Calculated properties

| Crystal | Symmetry | Functional | min. optical phonon freq. at Γ (imag. as negative) [cm-1] |
|---|---|---|---|
| ordered InP0.5As0.5 | P-4m2, #115 | RPBE | 59.49 |
| dhcp Al | - | DFT (LDA) | 80.32 |